First-principles data

| compound | system | method | calculated minimum direct band gap [eV] |
|---|---|---|---|
| germanium phosphide | free-standing 2D crystal, two monolayers stacked with a 180° twist, phosphorus above germanium | r2SCAN+D3(BJ) | 1.863 |
| SrH2S2 | sheet, two layers, turned 180°, H over S | r2SCAN+rVV10 | 4.345 |